Calculated properties

formula; symmetry; case; functional; theoretical smallest direct gap [eV]
Ba2SrAl2As4; C2/m, monoclinic; -; HSE06 hybrid DFT; 0.893
wurtzite BeS; P63mc; -0.75% biaxial strain in the (11-20) plane; TASK; 6.401